oxygen vacancy (V_O) in a-InGaZnO4; DD-PBE0 (remark: a learned potential made the glass; may be too deep; leaves out levels buried in the valence band; some of its traps are shallow in r2SCAN, and may ionise in a larger cell); standard deviation over sites of the filled Kohn-Sham defect level (charge 0): 0.42 eV
O-vacancy defect in a-In-Ga-Zn-O of metal composition In:Ga:Zn = 5:1:3 (atomic); r²SCAN (remark: a learned potential made the glass; probably too shallow; leaves out levels buried in the valence band; some of its traps are shallow in r2SCAN, and may ionise in a larger cell); standard deviation over sites of the filled Kohn-Sham defect level (charge 0): 0.27 eV
an O vacancy in amorphous In-Ga-Zn oxide (In:Ga:Zn = 4:2:3); HSE06 (relaxed in HSE06) (remark: a learned potential made the glass; probably too shallow; leaves out levels buried in the valence band; some of its traps are shallow in r2SCAN, and may ionise in a larger cell); standard deviation over sites of the filled Kohn-Sham defect level (charge 0): 0.29 eV
H interstitial in amorphous In-Ga-O (In:Ga = 1:5); HSE06 (relaxed in HSE06) (remark: a learned potential made the glass; not checked against measurements; leaves out levels buried in the valence band; some of its traps are shallow in r2SCAN, and may ionise in a larger cell); standard deviation over sites of the filled Kohn-Sham defect level (charge -1, as a hydroxyl beside two trapped electrons): 0.33 eV